Compound; Space group; Functional; Mean density of states in a window of roughly ±0.4 eV centred on EF [states/eV per atom]; Energy of mixing ΔE_mix (reference states: SnSi3 and CSi3, both in space group Pmmn) [meV atom⁻¹]
SnCSi6; Pmm2; MS-B86bl; 0.102; 142.9